1. NaEuAg2In4 (space group No. 38): r2SCAN meta-GGA per-atom electron population of the occupied In(5s) states 1.2, normalized first moment of the occupied In 5s projected density of states about EF -5.58 eV, per-atom electron population of the occupied In(5p) states 2.2, normalized first moment of the occupied In 5p projected density of states about EF -2.55 eV
2. AgFe3(SO4)2(OH)6 (space group No. 166): r2SCAN+U maximum local spin magnetic moment μ_spin within a sphere 4.05 Bohr magnetons